DFT results

1. adsorbed MoF6 on bare Ta(110), coverage 0.81 per nm², intact: r2SCAN+rVV10 (remark: partly dissociated, with a bond stretched by over 18%; at best metastable, as a reacted form is lower in r2SCAN+rVV10) shortest F-Ta bond length between adsorbate and surface 2.06 Å, largest change in Mo-F bond length on adsorption 0.384 Å